MACE-MPA-0 (machine-learned potential) run on La3P2S [Immm] finished: GH = 44.95 GPa, modulus of elasticity (Hill average) = 112.5 GPa, Voigt-Reuss-Hill Poisson ratio ν_VRH = 0.251, polycrystalline P-wave velocity = 5.082 km/s, polycrystalline transverse sound velocity = 2.930 km/s, Debye temperature from elastic constants = 322.9 K
PBEsol run on InGaAlBSb4 [P222] finished: GH = 30.70 GPa, modulus of elasticity (Hill average) = 78.16 GPa, maximum phonon frequency at Γ (simulation cell) = 466.7 cm-1, excess enthalpy over a mechanical mixture of P-42m Ga2AlBSb4 and P-42m In2AlBSb4 = 8.399 meV per atom, Voigt-Reuss-Hill Poisson ratio ν_VRH = 0.273, Vickers hardness HV from an empirical formula = 4.636 GPa